Simulation summary

Sr₂Sn (Pnma), temperature: 900, carriers: electrons, doping: 19
functional: r2SCAN
thermoelectric power factor (PF) anisotropy ratio, best/worst axis, with electron doping optimised for the best axis (AMSET, T = 900 K): 1.9
zT_max (n-type, 900 K, assumed κ_lat): 0.71
CBM deformation potential E_def: 2.3 eV
ε∞ used in AMSET: 13.4
static dielectric constant εs (AMSET input): 23.7

TlYTe₂ (R3̄m), temperature: 900, carriers: electrons, doping: 19
functional: r2SCAN
thermoelectric power factor (PF) anisotropy ratio, best/worst axis, with electron doping optimised for the best axis (AMSET, T = 900 K): 28.5
zT_max (n-type, 900 K, assumed κ_lat): 0.98
CBM deformation potential E_def: 2.0 eV
ε∞ used in AMSET: 8.9